First-principles data

With LDA, we obtain for NaBiSTe (R3m) a calculated minimum direct band gap of 1.466 eV.
With PBEsol, we obtain for tetragonal PdCuAl2 (P4/mmm) a bulk modulus B of 153 GPa.